Simulation summary

With DFT (PBEsol), we obtain for the band of the symmetric Si-Cl stretch of Cl bonded to Si (one mode per cell) at the reacting site after the step O-H* + Si2Cl6 → O-Si(SiCl3)Cl2* + HCl (SiCl3 = trichlorosilyl) on amorphous SiO<sub>2</sub> with a surface OH density of 4.1 nm⁻² (1.5 nm² cell) (remark: not checked against measurements; one small patch, and a learned potential made the glass; the product may have lower forms; less sure, as it couples to atoms that were held; rough, from few k-points) an infrared intensity (per cell, summed over both in-plane directions) of 70 km/mol.

Calculations on the band of the umbrella of SiH3 bonded to Ge (one mode per cell) at the reacting site after the step SiH3CH3(g) → SiH3* + CH3* (at neighbouring atoms of two dimers in one row (bare Ge and bare Ge)) on Si(001)-(2×1):H surface (termination intact outside the sites involved) (2.4 nm² cell) with r2SCAN+rVV10 (remark: not checked against measurements; this method's intensities are noisy on Si and Ge, and weak ones by twofold or more; the product may have lower forms) yield an infrared intensity (per cell, field normal to the surface) of 140 km/mol.